DFT results

Within DFT-PBEsol, the band of the C-H stretch of CH3 bonded to three Mo (one mode per cell) at the reacting site after the step OMe* → O* + CH3* (earlier: OMe is adsorbed alone) on Mo(110) (clean) (in-plane cell area of 1.1 nm²) (remark: not checked against measurements; the product may have lower forms) is found to have an IR intensity per cell with the field normal to the surface of 0.1 km/mol.